Simulation summary

Task: estimate the DFT-r2SCAN result for ScPd₂Sn₂ (Pmmn).
Answer: incompressibility 107 GPa

Task: estimate the DFT-r2SCAN result for Sr₅YO₆ (C2/m).
Answer: ΔEf -2.98 eV per atom